Computed values

ZrIn in P4/nmm, in the unit cell of ZrAg by LDA -> density of states within about 0.2 eV of the Fermi level 1.126 states/eV per atom, mean Fermi velocity 3.175 10⁵ m/s
MgRu2 in Fd-3m, in the unit cell of MgCu2 by PBEsol -> density of states within about 0.2 eV of the Fermi level 1.439 states/eV per atom, Drude plasma energy (mean over directions) 5.008 eV, resistivity times mean free path, ρλ (mean over directions) 6.059 10⁻¹⁶ Ω m²
B1 TiC, under biaxial strain of +0.8% in the (110) plane by rVV10 -> density of states within about 0.2 eV of the Fermi level 0.153 states/eV per atom, mean Fermi velocity 5.527 10⁵ m/s, Drude plasma energy (mean over directions) 3.539 eV, resistivity times mean free path, ρλ (mean over directions) 23.73 10⁻¹⁶ Ω m², energy relative to the unstrained cell 2.010 meV/atom, mean in-plane stress, positive in tension 4.065 GPa
Li3Au in Fm-3m, uniaxially strained by +3% along [001], zero transverse strain by PBE -> density of states within about 0.2 eV of the Fermi level 0.333 states/eV per atom, mean Fermi velocity 7.370 10⁵ m/s, energy relative to the unstrained cell 1.609 meV/atom, uniaxial stress, positive in tension 1.049 GPa
Ag2CuAl in P3m1 by PBEsol -> density of states within about 0.2 eV of the Fermi level 0.282 states/eV per atom, mean Fermi velocity 8.577 10⁵ m/s, shear modulus (Hill average) 37.80 GPa, Young's modulus (Hill average) 102.7 GPa, elastic constant C11 166.4 GPa, elastic constant C12 101.8 GPa
TiNb3 in P4/mmm by PBE -> density of states within about 0.2 eV of the Fermi level 1.670 states/eV per atom, mean Fermi velocity 3.887 10⁵ m/s
MoVC2 in R-3m by PBE -> density of states within about 0.2 eV of the Fermi level 0.580 states/eV per atom, mean Fermi velocity 4.980 10⁵ m/s
CuAl6 in R-3 by LDA+SOC -> density of states within about 0.2 eV of the Fermi level 0.372 states/eV per atom